First-principles data

a-SiO2 slab with 4.1 surface OH per nm², reaction O-H* + Hf(MeCp)2Me(OMe) → O-Hf(MeCp)2(OMe)* + CH4 (Hf(MeCp)2Me(OMe) = methoxo(methyl)bis(methylcyclopentadienyl)hafnium) at a full inhibitor layer of bis(dimethylamino)dimethylsilane (bound by SiMe2(NMe2)2 + H* → SiC4H12N* + C2H7N; 2.1 per nm²), less one molecule per cell,, 1.45 nm² cell, gas at 10 Pa | transition-state theory on rev-vdW-DF2//r²SCAN+rVV10 (remark: not checked against measurements; one patch of a glass that a learned potential made; the reference layer relaxed to a lower form; the slab has a lower form; with estimated vibrations) | common logarithm of the forward reaction rate coefficient (per second, from the adsorbed state) at 250 °C 0.2
bare W(110), reaction Hf(NMe2)4 → Hf(NMe2)3* + NMe2* (Hf(NMe2)4 = tetrakis(dimethylamido)hafnium) at a full inhibitor layer of benzaldehyde (bound by benzaldehyde → C7H5O* + ½ H2; 2.0 per nm²), 1.48 nm² cell, gas at 10 Pa | transition-state theory on rev-vdW-DF2//r²SCAN+rVV10 (remark: not checked against measurements; from a constrained structure, not a true saddle; the inhibitors move aside, over an unknown barrier; with estimated vibrations) | common logarithm of the forward reaction rate coefficient (per second, from the adsorbed state) at 250 °C 2.0
amorphous Si3N4 surface with 4.3 NH2 nm⁻² and 4.3 NH nm⁻², reaction N-[C2H6ClSi]* + HfCl4 → N-HfCl3* + [C2H6ClSi]Cl at a full inhibitor layer of dichlorodimethylsilane (bound by SiMe2Cl2 + H* → SiC2H6Cl* + HCl; 2.6 per nm²), 1.16 nm² cell, gas at 10 Pa | transition-state theory on ωB97M-V//r²SCAN+rVV10 (remark: not checked against measurements; a higher saddle may lie on the way; its edge-sharing tetrahedra may be unusually reactive; one patch of a glass that a learned potential made; the slab has a lower form; with estimated vibrations) | common logarithm of the forward reaction rate coefficient (per second, from the adsorbed state) at 250 °C -15.7
bare Cu(111) surface, reaction [C4H9S]* + Zr(NMe2)4 → NMe2* + [C4H9S]Zr(NMe2)3* (Zr(NMe2)4 = tetrakis(dimethylamido)zirconium) at a full inhibitor layer of butanethiol (bound by BuSH → C4H9S* + ½ H2; 6.1 per nm²), 1.48 nm² cell, gas at 10 Pa | transition-state theory on optB88-vdW//r²SCAN+rVV10 (remark: not checked against measurements; a higher saddle may lie on the way; a surface atom is drawn up, over an unknown barrier; an inhibitor lifts off the surface, over an unknown barrier; from a constrained structure, not a true saddle; with estimated vibrations) | common logarithm of the forward reaction rate coefficient (per second, from the adsorbed state) at 250 °C -11.4
bare Mo(110) surface, reaction MoO2Cl2 → MoO2Cl* + Cl* at a full inhibitor layer of ethanethiol (bound by EtSH → C2H5S* + ½ H2; 5.9 per nm²), 1.54 nm² cell, gas at 10 Pa | transition-state theory on optB88-vdW//r²SCAN+rVV10 (remark: not checked against measurements; from a constrained structure, not a true saddle; the adsorbed precursor is ionized, so this holds only at about one per cell; the top may be a constrained point on the way into the layer; with estimated vibrations) | common logarithm of the forward reaction rate coefficient (per second, from the adsorbed state) at 400 °C 2.9
a-Al2O3 slab with 7.2 surface OH per nm², reaction MoCl5 → MoCl5* (between the inhibitors) at a full inhibitor layer of bis(dimethylamino)dimethylsilane (bound by SiMe2(NMe2)2 + H* → SiC4H12N* + C2H7N; 1.8 per nm²), 1.11 nm² cell, gas at 10 Pa | transition-state theory on optB88-vdW//r²SCAN+rVV10 (remark: not checked against measurements; from a constrained structure, not a true saddle; one patch of a glass that a learned potential made; the slab has a lower form; the top may be a constrained point on the way into the layer; with estimated vibrations) | common logarithm of the forward reaction rate coefficient (per second, from the adsorbed state) at 400 °C 10.2
clean TiN(100) surface, reaction Ru(chd)(CO)3 → Ru(chd)(CO)2* + CO* (Ru(chd)(CO)3 = tricarbonyl(1,3-cyclohexadiene)ruthenium) at a full inhibitor layer of butanethiol (bound by BuSH → C4H9S* + ½ H2; 5.6 per nm²), 1.78 nm² cell, gas at 10 Pa | transition-state theory on optB88-vdW//r²SCAN+rVV10 (remark: not checked against measurements; from a constrained structure, not a true saddle; its electronic state is in doubt; the reference layer relaxed to a lower form; with estimated vibrations) | common logarithm of the forward reaction rate coefficient (per second, from the adsorbed state) at 250 °C -54.2
a-HfO2 slab with 6.7 surface OH per nm², reaction C3H9Si* + H2O → C3H10OSi + H* at a full inhibitor layer of (dimethylamino)trimethylsilane (bound by SiMe3(NMe2) + H* → SiC3H9* + C2H7N; 2.5 per nm²), 1.19 nm² cell, gas at 10 Pa | transition-state theory on HSE06-D3(BJ)//r²SCAN+rVV10 (remark: r2SCAN+rVV10 missed its lab check on layers' densities and losses; a higher saddle may lie on the way; one patch of a glass that a learned potential made; with estimated vibrations) | common logarithm of the forward reaction rate coefficient (per second, from the adsorbed state) at 250 °C -3.8